Calculated properties

r²SCAN predicts that hexagonal Ta₂BP(112̄0) surface (space group P6₃/mmc, No. 194) (6.6 Å thick film) has a surface formation energy of 3.22 J m⁻².
HSE06 predicts that trigonal RhNi₂Te₆(101̄0) surface (space group P3̄1m, No. 162) (17.5 Å thick film) (remark: doubtful: it includes the strain energy of another functional's geometry) has a surface formation energy of 0.67 J m⁻².
r²SCAN gives monoclinic K₂SrZn₂S₄(0 1 0) surface (space group C2/m, No. 12) (8.0 Å thick film) a surface formation energy of 0.61 J m⁻².
PET-OMat-S (machine-learned potential) predicts that tetragonal TiNbMoAl(1 1 0) surface (space group P4mm, No. 99) (9.2 Å thick film) has a surface formation energy of 2.07 J m⁻².